An O atom (neighbours Ga at 1.83 Å (which has 4 O), Ga at 1.89 Å (4 O), Zn at 1.94 Å (4 O)) in InGaZnO₄ (amorphous, low density, 5.24 g/cm³) (sample 4, generated by quenching, no defect introduced, smeared by 1 eV, energy axis anchored to the peak position measured for ZnO) was studied in LAK with a full core hole on r2SCAN geometries (remark: not checked against measurements; a learned potential made the glass), where its σ_abs at the only O K-edge peak equals 1.10 Mb.